MEAM (force field) predicts that L11 NiCu has a total-energy difference E − E_P-6m2 of -14.59 meV/atom.
rSCAN predicts that ZrTiN2 (#123) (remark: doubtful: it includes the strain energy of another functional's geometry) has a total-energy difference E − E_P-6m2 of -62.78 meV/atom.
DFT-LDA gives InGaS2 (#140) (I4/mcm starting geometry) (remark: doubtful: it includes the strain energy of another functional's geometry) a total-energy difference E − E_P-6m2 of 42.69 meV/atom.
r2SCAN meta-GGA gives BeAl (#221) (remark: doubtful: it includes the strain energy of another functional's geometry) a total-energy difference E − E_P-6m2 of -62.60 meV/atom.
LAK gives InGaN2 (I-42d) (remark: doubtful: it includes the strain energy of another functional's geometry) a total-energy difference E − E_P-6m2 of -302.2 meV/atom.
rVV10 predicts that β-gallium selenide (#194) (remark: doubtful: it includes the strain energy of another functional's geometry) has a total-energy difference E − E_P-6m2 of 0.85 meV/atom.
DFT-LDA gives GaS (gallium(II) sulfide) (#194) (starting prototype: NiAs) (remark: doubtful: it includes the strain energy of another functional's geometry) a total-energy difference E − E_P-6m2 of 238.9 meV/atom.
PET-OMat-S (machine-learned potential) gives HfZr (Pm-3m) a total-energy difference E − E_P-6m2 of 144.3 meV/atom.
HSE06 hybrid DFT gives β-indium monoselenide (remark: doubtful: it includes the strain energy of another functional's geometry) a total-energy difference E − E_P-6m2 of 1.23 meV/atom.
r2SCAN meta-GGA predicts that CdHgTe2 (#160) has a total-energy difference E − E_P-6m2 of -150.0 meV/atom.
DFT (PBE) gives AlN (aluminum nitride) (#216) (remark: doubtful: it includes the strain energy of another functional's geometry) a total-energy difference E − E_P-6m2 of -434.9 meV/atom.
DFT (PBEsol) predicts that InAlN2 (#115) (remark: doubtful: it includes the strain energy of another functional's geometry) has a total-energy difference E − E_P-6m2 of -292.4 meV/atom.